MnCaBa2N4 (Pbca); r2SCAN; minimum manganese–nitrogen bond distance d_min: 1.72 Å; minimum calcium–nitrogen bond distance d_min: 2.38 Å; minimum barium–nitrogen bond distance d_min: 2.65 Å
La2TiIr4Si3 (P-4m2); r2SCAN; volume-specific absorption cross-section σ_abs/V of a small sphere in H₂O (400–700 nm): 11 μm²/μm³; volume-specific absorption cross-section σ_abs/V of a small sphere in H₂O (700–1350 nm): 5.8 μm²/μm³